Computed values

* TaVO5 (space group P21/m), sheet, 1 layer: DFT-PBE (remark: doubtful: it includes the strain energy of another functional's geometry) formation energy per atom -2.55 eV/atom
* YScAl$_2$N$_4$ (space group P1): DFT-PBEsol formation energy per atom -1.49 eV/atom
* ordered Ga$_{0.6}$Al$_{0.4}$P$_{0.6}$As$_{0.4}$ (space group R3m): DFT (LDA) formation energy per atom -0.43 eV/atom
* rutile VO2 (space group P42/mnm): DFT (r2SCAN) formation energy per atom -2.67 eV/atom [experimental value: formation enthalpy = -713 kJ/mol, or -2.46 eV/atom (tetragonal)]
* BiTaO$_4$ (bismuth tantalate) (space group Pmn2$_1$): SevenNet-0 (machine-learned potential) formation energy per atom -2.09 eV/atom
* GeBi$_2$S$_2$Te$_2$ (space group R3m): r2SCAN+rVV10 (remark: doubtful: it includes the strain energy of another functional's geometry) formation energy per atom -0.19 eV/atom
* rock salt scandium nitride: optB88-vdW (remark: doubtful: it includes the strain energy of another functional's geometry) formation energy per atom -2.21 eV/atom [experimental value: formation enthalpy = -285 kJ/mol (298 K)]
* NaKRb2S6 (space group Cm, no. 8): revTPSS formation energy per atom -0.81 eV/atom
* 10H-lead iodide: r2SCAN+rVV10 (remark: doubtful: it includes the strain energy of another functional's geometry) formation energy per atom -1.00 eV/atom [experimental value: PbI2 (P-3m1): formation enthalpy = -175 kJ/mol (298 K)]
* ordered PbHf$_{0.5}$Ti$_{0.5}$O$_3$ (space group I4/m): DFT-PBE formation energy per atom -2.45 eV/atom
* WReSe$_4$ (space group Cm), freestanding sheet, 1 monolayer: optB88-vdW formation energy per atom -0.23 eV/atom
* LaTiGe2 (space group Cmcm): PET-OMat-S (machine-learned potential) formation energy per atom -0.69 eV/atom
* Ti$_6$BSi$_2$ (space group P$\bar{6}$2m): DFT (LDA) (remark: doubtful: it includes the strain energy of another functional's geometry) formation energy per atom -0.70 eV/atom
* VPtNi (space group C2/c): PET-OMat-S (machine-learned potential) formation energy per atom -0.43 eV/atom
* beta-tin nitride: PBEsol+D3(BJ) (remark: doubtful: it includes the strain energy of another functional's geometry) formation energy per atom 0.11 eV/atom
* Hf2TiC3 (space group P-3m1): PET-MAD-S 1.6 (machine-learned potential) formation energy per atom -1.08 eV/atom
* TiZrCN (space group P4/mmm): DFT-PBEsol formation energy per atom -1.36 eV/atom
* orthorhombic TiNiSi (space group Pnma): DFT-PBE (remark: doubtful: it includes the strain energy of another functional's geometry) formation energy per atom -0.85 eV/atom
* Li$_2$AgSb (space group Cmcm): SCAN (remark: doubtful: it includes the strain energy of another functional's geometry) formation energy per atom -0.45 eV/atom
* ordered Ga$_{0.5}$Al$_{0.5}$Te (space group P3m1): PET-MAD-S 1.6+D3(BJ) (machine-learned potential) formation energy per atom -0.45 eV/atom
* NiPd (space group R-3m): PET-OMat-S (machine-learned potential) formation energy per atom 0.05 eV/atom
* Li$_2$VBiO$_6$ (space group R3): DFT-PBEsol formation energy per atom -1.76 eV/atom
* Zr$_3$S$_2$Se$_2$Te$_2$ (space group C2): rVV10 formation energy per atom -1.27 eV/atom
* Pb$_6$S$_3$Se$_2$Te (space group C2/m): PET-MAD-S 1.6 (machine-learned potential) formation energy per atom -0.65 eV/atom
* Si$_6$Sn$_3$Ge$_2$C (space group P3): PET-MAD-S 1.6 (machine-learned potential) formation energy per atom 0.22 eV/atom
* CoNiB (space group Ima2): DFT-PBEsol formation energy per atom -0.30 eV/atom
* AlTaO$_4$ (aluminum tantalate) (space group C2/m): DFT-PBE (remark: doubtful: it includes the strain energy of another functional's geometry) formation energy per atom -2.92 eV/atom
* AlNbO$_4$ (aluminum niobate) (space group Pnc2): DFT-PBEsol formation energy per atom -2.86 eV/atom
* Ta6AsP5 (space group P-62m): PET-OMAD-S (machine-learned potential) formation energy per atom -0.84 eV/atom
* ZrTiTe4 (space group P2/m): PBE+D3(BJ) formation energy per atom -0.79 eV/atom
* Zn$_4$S$_3$O (space group P$\bar{4}$3m): DFT (LDA) formation energy per atom -0.97 eV/atom
* Ta$_2$WMo$_2$ (space group C2/m): DFT-PBE formation energy per atom -0.10 eV/atom